First-principles data

formula, symmetry, measured, theory, result
Ho9Ti6TaO28, P1, -, DFT-r2SCAN, mass density 7.54 g/cm^3; energy above the convex hull of competing phases 28 meV atom⁻¹
Ba2N2Te, C2/m, -, r2SCAN+D3, mass density 5.19 g/cm^3; energy above the convex hull of competing phases 82 meV atom⁻¹; Fermi-level density of states 0.28 per eV per atom
BaAl2Se4, Cccm, BaAl2Se4 (P4/nnc): density 4.18 g/cm³ (directly measured density), DFT-r2SCAN, mass density 4.11 g/cm^3; energy above the convex hull of competing phases -64 meV atom⁻¹; cohesive energy 4.29 eV/atom
BiScO2S, P3m1, -, DFT-r2SCAN, mass density 6.62 g/cm^3; energy above the convex hull of competing phases 206 meV atom⁻¹; cohesive energy 5.08 eV/atom
Lu2OBrCl5, Cm, -, r2SCAN+D4, mass density 4.23 g/cm^3
indium selenide bromide, Pmmn, "InSeBr (CdCl2 type, R-3m): density 5.11 g/cm³ (experimental density, not X-ray)", r2SCAN+rVV10, mass density 5.45 g/cm^3; energy above the convex hull of competing phases 35 meV atom⁻¹; cohesive energy 3.09 eV/atom
AuZnIn, F-43m, -, DFT-r2SCAN, mass density 10.02 g/cm^3; energy above the convex hull of competing phases 28 meV atom⁻¹; cohesive energy 2.66 eV/atom; Fermi-level density of states 0.33 per eV per atom
NaBi2O2Cl3, I4/mmm, -, DFT-r2SCAN, mass density 5.87 g/cm^3; energy above the convex hull of competing phases 22 meV atom⁻¹; cohesive energy 3.47 eV/atom
Na2LiPS4, I-42m, -, r2SCAN+rVV10, mass density 2.27 g/cm^3; cohesive energy 3.53 eV/atom
YIrC, P42/mmc, -, DFT (LDA), mass density 10.35 g/cm^3; Fermi-level density of states 0.35 per eV per atom
theta-TaN, P-6m2, "TaN (hexagonal, P-62m): cohesive energy 7.8 eV per atom (atomization enthalpy at 298 K, thermochemical cycle); TaN (phase not stated): density 13800 kg/m³", DFT-r2SCAN, mass density 15.03 g/cm^3; energy above the convex hull of competing phases 22 meV atom⁻¹; cohesive energy 7.71 eV/atom; Fermi-level density of states 0.03 per eV per atom
LiRaF3, Pm-3m, -, DFT-r2SCAN, mass density 7.12 g/cm^3; energy above the convex hull of competing phases -24 meV atom⁻¹; cohesive energy 4.87 eV/atom
Li3ZnSi2, R3m, -, DFT-r2SCAN, mass density 2.40 g/cm^3; energy above the convex hull of competing phases 150 meV atom⁻¹; cohesive energy 2.72 eV/atom; Fermi-level density of states 0.20 per eV per atom
Sr2Rh3As, R-3m, -, DFT-r2SCAN, mass density 8.20 g/cm^3; energy above the convex hull of competing phases 44 meV atom⁻¹; cohesive energy 4.39 eV/atom; Fermi-level density of states 0.45 per eV per atom
RaPd2Cd2, I4/mmm, -, DFT-r2SCAN, mass density 8.93 g/cm^3; energy above the convex hull of competing phases 21 meV atom⁻¹; cohesive energy 2.82 eV/atom; Fermi-level density of states 0.36 per eV per atom
lanthanum sulfide bromide, P4/nmm, "LaSBr (CeSI type, orthorhombic, Pbca): density 4.72 g/cm³ (X-ray density)", r2SCAN+D4, mass density 4.76 g/cm^3